Computed values

formula, case, theory, remark, ⁷¹Ga quadrupolar coupling constant C_Q [MHz]
a-InGaZnO₄, "Ga atom (bonded to 4 O; 3.61 Å from the defect) at an O vacancy (charge 0; the missing O was bonded to 2 In, 1 Ga and 1 Zn; nearest metals In at 1.9 Å, Zn at 2.0 Å, Ga at 2.0 Å, In at 2.1 Å and Zn at 3.3 Å)", LAK on r2SCAN geometries, such values missed their lab check; a learned potential made the glass, 14.5